Calculations on an O vacancy defect in A-La₂O₃ (charge -2, spin 1, on the O site with 4 La at a mean 2.39 Å, about C3v symmetry, nucleus: La with 7 O at 2.36 to 2.78 Å, 5.43 Å from the atom with the most spin, mean of 3 alike) with PBEsol on HSE06 geometries (remark: hardly checked against measurements for such a metal; the orbital term is left out, and may be large; the isotropic part lacks core polarization) yield an isotropic ¹³⁹La hyperfine coupling a of -6.66 MHz and an axial ¹³⁹La hyperfine coupling b (A∥ = a + 2b) of 1.29 MHz.
Calculations on the L12 Al3Sc(111) / 4 atomic planes of hcp Ru(0001) / L12 Al3Sc(111) junction (listed from the bottom up, matched at 3:13:3 surface cells, strained by up to 1.8%, each crystal's close-packed rows turned from the last one's by 16° then 16°, the two leads aligned) with r2SCAN + Landauer transport (remark: this method missed its lab check on sharp joins of pure metals; an idealized interface) yield a specific resistance of 2.01 fΩ m², a mean electron reflection probability of 52.3 % and a Landauer conductance per area of 0.2600 ×10¹⁵ S/m².
Calculations on the etch step *AuCl + *Cl → AuCl2(g) (the Au is an adatom, and takes Cl from the terrace) on Au(111) bearing 3.4 terrace Cl per nm² (1.16 nm² cell) with r2SCAN+rVV10 (remark: not checked against measurements; the saddle may be that of another motion) yield an activation barrier of 0.12 eV and a reverse barrier (from the adsorbed products) of 0.67 eV.
With rev-vdW-DF2, we obtain for TiCpCl2 adsorbed on Si/Ti-terminated C54-TiSi2(131) (axes a < b < c) (remark: this method missed its lab check) a formation energy (against Ti(s), CH4(g), HCl(g) and H2(g)) of -1.15 eV.
With r2SCAN ΔSCF, we obtain for Al on Ga's site next to a vacancy of O in InGaZnO4 (P2/m) (Ga and Zn ordered in rows, charge +2, on the O site with 1 Ga at 1.94 Å and 3 In at 2.21 to 2.23 Å, atom: O with 1 Al at 1.73 Å and 2 Zn at 1.99 Å, 1.7 Å from the defect) (remark: such values missed their lab check) a core-level O 1s binding-energy shift (relative to the same site in the perfect crystal) of 0.40 eV, a core-level O 1s binding-energy shift (relative to the mean over O's sites in the perfect crystal) of 0.48 eV, an initial-state part of the O 1s shift (relative to the same site in the perfect crystal) of 0.25 eV and a final-state (screening) part of the O 1s shift (relative to the same site in the perfect crystal) of 0.15 eV.
With PBEsol ΔSCF on r2SCAN+rVV10 geometries, we obtain for a C atom (in C5H5Mg; bonded to H, 2 C and Mg; one of 5 alike) of the adsorbed product of the step O-H* + MgCp2 → O-Mg(C5H5)* + CpH on hydroxylated MgO(111), with 13.1 bridging OH per nm² (coverage 1.09 per nm²) (remark: not checked against measurements; the product may have lower forms) a core-level C 1s binding-energy shift (relative to C bonded to H, 2 C and Mg in gaseous MgCp2) of -2.62 eV.
Calculations on polar orthorhombic (Pca21) Hf0.5Zr0.5O2 with Ga on 6.25% of the cation sites and compensating vacancies on 1.56% of the O sites ((001) film at 0% biaxial strain, one quasi-random Hf15Zr15Ga2O63 cell, uniform polarization reversal through the tetragonal structure) with DFT (PBEsol) (remark: the same calculation in r2SCAN+rVV10 missed its lab check; real films switch at far lower fields) yield an intrinsic coercive field from the path's steepest slope (forward) of 7.1 MV/cm and an intrinsic coercive field from the path's steepest slope (backward) of 4.7 MV/cm.
With transition-state theory on r2SCAN+rVV10, we obtain for the reaction C5H13O3Si* + H* → C5H14O3Si at a full inhibitor layer of trimethoxy(propyl)silane (bound by Si(nPr)(OMe)3 + H* → SiC5H13O2* + CH4O; 1.8 per nm²) on O-terminated TiN(111) with 1 ML O on the sites of the next N layer and H on 1/3 of the O atoms (1.62 nm² cell) (remark: this method missed its lab check on layers' densities and losses; with estimated vibrations) a log10 of the prefactor of the forward reaction in s⁻¹ (250 °C) of 13.3 and a log10 of the rate constant of the forward reaction in s⁻¹ (250 °C) of -3.4.
With r2SCAN+rVV10, we obtain for the reaction Si-CH3 + CH3OH → Si-OCH3 + CH4 of one molecule with one Si-CH3 bond in a-SiCN:H (39 at.% H, Si₃₆N₂₂C₂₈H₅₄) (at one 1.87 Å bond picked as typical, with the attacked Si bonded to 1 N and 3 C, and the leaving C to 3 H and 1 Si at angles of 111°, 111° and 112° to the bond) (remark: this method missed its lab check on reaction energies; the glass is a bond-switching model) a free energy of reaction (each gas at 1 bar, with the by-product removed to the gas, 25 °C) of -1.28 eV, a free energy of reaction (each gas at 1 bar, with the by-product removed to the gas, 400 °C) of -1.18 eV and a free energy of reaction (each gas at 1 bar, with the by-product removed to the gas, 900 °C) of -1.04 eV.
With ωB97X-D3(BJ), we obtain for gaseous MoO2Cl2(OMe2) (name: dichloro(dimethyl ether)dioxomolybdenum) a smallest O-Mo-O angle of 82 degrees and a largest O-Mo-O angle of 174 degrees.
With r2SCAN with a full core hole, we obtain for an O atom (neighbours Ga at 1.88 Å (which has 5 O), Zn at 1.95 Å (5 O), In at 2.06 Å (5 O)) in a-In–Ga–Zn–O with cation ratio In:Ga:Zn = 2:1:1 (defect-free, quenched sample 2, 1 eV broadening, energy scale calibrated to ZnO's measured peak) (remark: such values missed their lab check; a learned potential made the glass) an onset of the O K-edge absorption (where the cross-section reaches 0.25 Mb) of 531.14 eV, a centroid of the O K-edge absorption (over 528 to 548 eV) of 538.71 eV, a peak energy of the O K-edge absorption (1st of 3 peaks) of 534.1 eV, a peak energy of the O K-edge absorption (2nd of 3 peaks) of 537.7 eV and a peak energy of the O K-edge absorption (3rd of 3 peaks) of 541.5 eV.
Calculations on the etch step (*NH)2(*O)Si(OH) + HF(g) → (*NH)(*O)SiF(OH) + *NH2 (HF breaking the Si-N back bond) on amorphous Si₂N₂O terminated with 1.7 NH₂, 3.4 OH and 3.4 NH groups per nm² (at the Si that starts bonded to O at 1.62, O at 1.66, N at 1.70 and N at 1.73 Å, whose 1.73 Å bond breaks, 1.18 nm² cell) with r2SCAN+rVV10 (remark: its edge-sharing tetrahedra may be unusually reactive; one patch of a glass that a learned potential made; one site of one small amorphous model; the surface is metastable, as it has a lower form) yield a length of the new Si-F bond in the product of 1.60 Å and a length of the new N-H bond in the product of 1.01 Å.
With HSE06 (relaxed in HSE06), we obtain for hydrogen interstitial defect in amorphous In-Ga-Zn oxide of metal composition In:Ga:Zn = 5:1:3 (168-atom sample no. 3, Fermi level at the conduction band minimum, against ½H2) (remark: a learned potential made the glass; the activation energy is too high, to judge by measurements) a lowest formation energy plus long-range migration barrier (charge +1) of 0.05 eV.
Calculations on a neutral Sb atom on Si's site in clean strained Si(001)-(2×1), ε∥ = +1.5% (2.44 nm² cell) with r2SCAN+rVV10 yield a mean length of the Sb atom's bonds to the host (in the sixth atomic layer) of 2.57 Å and a mean length of the Sb atom's bonds to the host (in the ninth atomic layer) of 2.57 Å.
Calculations on an O atom (bonded to 1 In, 1 Ga and 2 Zn; 2.96 Å from the defect) at interstitial H (charge -1; as H on metal; nearest metals Zn at 1.6 Å, In at 2.1 Å, Zn at 2.6 Å, Zn at 2.7 Å and Zn at 3.1 Å) in a-In–Ga–Zn–O with cation ratio In:Ga:Zn = 3:1:2 with LAK on r2SCAN geometries (remark: such values missed their lab check; a learned potential made the glass; usually not the lowest form at this charge) yield a quadrupole coupling C_Q of ¹⁷O of -2.64 MHz.
Calculations on a Si interstitial in α-quartz SiO₂ (P3₂21, No. 154) (charge +1, spin 1/2, about C1 symmetry, nucleus: O with 2 Si at 1.61 to 1.63 Å, 1.61 Å from the atom with the most spin) with PBEsol on HSE06 geometries (remark: the state is in doubt) yield an isotropic ¹⁷O hyperfine coupling a of -1.47 MHz, an axial ¹⁷O hyperfine coupling b (A∥ = a + 2b) of -12.2 MHz, a quadrupole coupling eQVzz/h of ¹⁷O of -3.99 MHz and a net spin on the atom (in its Voronoi cell) of 0.074 electrons.
Calculations on gaseous TiCl(NMe2) (name: chloro(dimethylamido)titanium) with binary-encounter-Bethe (BEB) theory on Hartree-Fock orbitals with an ωB97M-V threshold (remark: not checked against measurements; Hartree-Fock's electronic state may differ from DFT's) yield a total electron-impact ionization cross section at 8 eV of 0.115 Å², a total electron-impact ionization cross section at 10 eV of 0.394 Å², a total electron-impact ionization cross section at 12 eV of 0.932 Å², a total electron-impact ionization cross section at 15 eV of 2.60 Å², a total electron-impact ionization cross section at 20 eV of 5.75 Å² and a total electron-impact ionization cross section at 30 eV of 10.2 Å².
With vdW-DF2, we obtain for 1,3-dimethylimidazol-2-ylidene adsorbed on Ru(0001), with a full layer of H in fcc hollows (coverage 0.99 per nm², intact) (remark: at best metastable, as a reacted form is lower in r2SCAN+rVV10) a shortest bond from adsorbate C to surface Ru of 2.11 Å.
With one-shot HSE06 on r2SCAN+rVV10 orbitals and geometries, we obtain for an unsupported 6-cation-layer HfO₂ (010) slab cleaved from the antipolar Pbca phase (indexed on a 10.0 × 5.2 × 5.0 Å cell, at +3% biaxial strain, bare) (remark: this method missed its lab check; the k-mesh can miss a band edge) an ionisation energy (from the bulk band edge, mean of both faces) of 9.18 eV.
Calculations on Zr₂Si (I4/mcm, No. 140) with r2SCAN + defect scattering theory (remark: not checked against measurements) yield a residual resistivity per at.% of excess Si (dilute limit, with Si on Zr's site as the compensating defect) of 30.4 μΩ cm.
With r2SCAN meta-GGA, we obtain for tetragonal P42/nmc Hf₀.₅Zr₀.₅O₂ with Y substituting 12.5% of the cation sites and charge-compensating vacancies on 3.12% of the O sites (stress-free, one quasi-random Hf14Zr14Y4O62 cell) (remark: the same calculation in r2SCAN+rVV10 missed its lab check; the tetragonal cell is distorted, and is tetragonal only on average) a mean static permittivity (at fixed strain) of 37.4, a lowest principal static permittivity (at fixed strain) of 24.7, a middle principal static permittivity (at fixed strain) of 37.0 and a highest principal static permittivity (at fixed strain) of 50.4.
Calculations on the gas-phase reaction BBr3(NMe3) → BBr3 + NMe3 with a collision-limit estimate on r2SCAN-D4//PBE0-D3(BJ) (remark: not checked against measurements) yield a log10 of an upper bound on the high-pressure rate constant in s⁻¹ (200 °C) of 5.7, a log10 of an upper bound on the high-pressure rate constant in s⁻¹ (300 °C) of 8.1 and a log10 of an upper bound on the high-pressure rate constant in s⁻¹ (400 °C) of 9.7.
Calculations on the gas-phase dissociative electron attachment e⁻ + ZrCl(NMe2) → ZrCl + NMe2⁻ with B2GP-PLYP-D3(BJ)//ωB97X-D3(BJ) (remark: not checked against measurements; a ground state's spin is unsure) yield a thermochemical threshold energy at 0 K of 3.72 eV.
With PBE0-D3(BJ)//ωB97X-D3(BJ), we obtain for the gas-phase ion-pair formation e⁻ + TeCl(NEtMe) → Te(NEtMe)⁺ + Cl⁻ + e⁻ (remark: not checked against measurements; a ground state's spin is unsure) a thermochemical threshold energy at 0 K of 6.59 eV.
With LC-ωPBE-D3(BJ)/SMD//B3LYP-D4, we obtain for In–N bond cleavage in In(OH)₂(H₂O)-NHIn(OH)₂(H₂O) (a cluster model of InN) by HF₂⁻ in aqueous solution (3 further explicit waters, etchant at 1 mol/L, a path on which the metal first binds the new group) (remark: this method missed its lab check; the metal has fewer neighbors than in many solids, so may react far more easily than its film; the metal may hold too few waters; ωB97M-V's barriers on metals are below measured ones; forms with a further bridge, which can be much lower, were left out) a Gibbs energy barrier at 25 °C (largest rise from the reactants or any minimum reached first) of 73.8 kJ/mol and a log10 of the Eyring rate per bond in s⁻¹ (25 °C, 1 mol/L of etchant) of -0.1.
With LAK on r2SCAN geometries, we obtain for a Zn atom (bonded to 4 O; 3.63 Å from the defect) at interstitial H (charge -1; as a hydroxyl; nearest metals Zn at 2.2 Å, Zn at 2.4 Å, Zn at 2.4 Å, Zn at 2.4 Å and Zn at 2.4 Å) in amorphous indium-zinc oxide (1:3 In:Zn) (remark: such values missed their lab check; a learned potential made the glass; it may ionize in a larger cell; metals trap two of the electrons, and in HSE06 such forms are almost never as stable as charge +1) a quadrupole coupling C_Q of ⁶⁷Zn of 16.6 MHz.
Calculations on the gas-phase reaction SiF4(OH2) → SiF4 + H2O with CCSD(T)//PBE0-D3(BJ) (remark: not checked against measurements; a ligand is only loosely held) yield a bond dissociation enthalpy at 298 K of 9.9 kJ/mol.
Calculations on a freestanding NW (wire axis ∥ [110], D = 0.46 nm) of Pt (Fm3̄m, No. 225) (3 atoms per repeat) with DFT (PBEsol) yield a mean change in bond length on relaxing from the ideal cut of -3.4 % and a largest distance between nuclei across the wire of 2.5 Å.
Calculations on the gas-phase ion-pair formation e⁻ + HfMe3 → HfMe2⁺ + CH3⁻ + e⁻ with ωB97M-V//ωB97X-D3(BJ) (remark: not checked against measurements) yield a thermochemical threshold energy at 0 K of 9.45 eV.
With HSE06 hybrid DFT, we obtain for Pca2_1 ZrO₂:Si with 3.12% Si on the cation sublattice and 1.56% uncompensated O vacancies on the O sublattice (stress-free, one quasi-random Zr31SiO63 cell) (remark: not checked against measurements) a lattice constant a of 5.269 Å, a lattice constant b of 5.042 Å and a lattice constant c of 5.055 Å.
Calculations on N on As's site next to a vacancy of As in zinc-blende GaAs (F-43m) (in the lowest form on its migration path) with DD-r2SCAN (remark: a rival form or path lies close; the same calculation in r2SCAN missed its lab check) yield a lowest principal value of the elastic dipole (positive if it expands the crystal) (charge +1, Fermi level at the valence band top) of -24.9 eV, a middle principal value of the elastic dipole (positive if it expands the crystal) (charge +1, Fermi level at the valence band top) of -14.9 eV and a highest principal value of the elastic dipole (positive if it expands the crystal) (charge +1, Fermi level at the valence band top) of -9.6 eV.
With r2SCAN with semicore states, we obtain for a Ga atom (bonded to 4 O at 1.79 to 1.90 Å) in a-In–Ga–Zn–O with cation ratio In:Ga:Zn = 1:2:1 (defect-free, quenched sample 4) (remark: such values missed their lab check; a learned potential made the glass) a quadrupole coupling C_Q of ⁷¹Ga of -18.4 MHz.